DFT results

am-InGaZnO₄, In atom (bonded to 5 O; 3.03 Å from the defect) at interstitial H (charge -1; as H on metal; nearest metals Zn at 1.7 Å, Ga at 1.9 Å, In at 3.0 Å, In at 3.3 Å and Zn at 3.4 Å) by LAK on r2SCAN geometries (remark: such values missed their lab check, which had only other elements; a learned potential made the glass; usually not the lowest form at this charge) → C_Q (e²qQ/h) of ¹¹⁵In 208 MHz